Calculated properties

low-density a-InGaZnO4 (ρ = 4.75 g/cm³), O atom (bonded to 3 In and 1 Zn at 2.04 to 2.20 Å), sample 5, generated by quenching, no defect introduced by LAK on r²SCAN geometries (remark: such values missed their lab check; a learned potential made the glass) => ¹⁷O QCC (C_Q) -0.94 MHz